crystal  symmetry  functional  result
K4IBr3  Cmmm, No. 65  r²SCAN+rVV10 shifted to the HSE06 gap  threshold energy for direct absorption of 1 per micrometer 5.27 eV; calculated onset energy in excess of the band gap E_g 0.17 eV; threshold energy for direct absorption of 10 per micrometer 6.25 eV; 589 nm absorption coefficient due to k-conserving transitions 0.00 per μm; ideal PCE at 0.5 μm absorber thickness (direct transitions only) 0.0 %
MgPd4Sn  C2/m  r2SCAN  ω_p 6.10 eV; √⟨v_F²⟩ 7.94 ×10⁵ m/s; ρλ 10.9 ×10⁻¹⁶ Ω m²; plasma frequency along the direction where it is lowest 5.26 eV; largest principal plasma frequency 6.64 eV; resistivity–mean free path product along the best axis 9.30 ×10⁻¹⁶ Ω m²
SnCrRbSe4  Pm, No. 6  HSE06  calculated minimum direct band gap 1.54 eV; calculated E_g (with SOC) 1.05 eV
PdAg2CaF6  C2/m, No. 12  r2SCAN  nearest-neighbour bond length d(Pd–F) 1.96 angstrom; nearest-neighbour bond length d(Ca–F) 2.21 angstrom; nearest-neighbour bond length d(Ag–F) 2.25 angstrom
AlPtPr  Pnma, No. 62  r2SCAN  electric field gradient V_zz at Al -1.02 ×10²¹ V/m²; η of the EFG at Al 0.06; magnitude of the Al quadrupole coupling constant 3.61 MHz; highest ν_NQR(Al) 1.08 MHz
Sc6Cu5Si  Cmmm  r2SCAN  unscreened intraband plasma energy 3.56 eV; lowest principal unscreened plasma frequency 3.19 eV; energy of the lowest plasmon mode 13.57 eV; negative of the ratio of the real to the imaginary part of the permittivity at 633 nm 0.07; fraction of incident sunlight absorbed by an opaque specimen 46 %; luminous transmittance T_lum for a 10 nm thin film 41 %
CdBi4S7  Cm, No. 8  r²SCAN+rVV10  n(Bi 6s) per atom summed over filled states 2.0; band center ε_6s − E_VBM of occupied Bi states -10.07 eV; n(Bi 6p) per atom summed over filled states 2.2; n(Cd 4d) per atom summed over filled states 10; band center ε_4d − E_VBM of occupied Cd states -7.96 eV; n(S 3p) per atom summed over filled states 4.7
SnAl2Pd5Ca2  P4/mbm, No. 127  r2SCAN  unscreened intraband plasma energy 4.20 eV; lowest principal unscreened plasma frequency 3.65 eV; energy of the lowest plasmon mode 10.32 eV; negative of the ratio of the real to the imaginary part of the permittivity at 633 nm 0.71; fraction of incident sunlight absorbed by an opaque specimen 36 %; luminous transmittance T_lum for a 10 nm thin film 36 %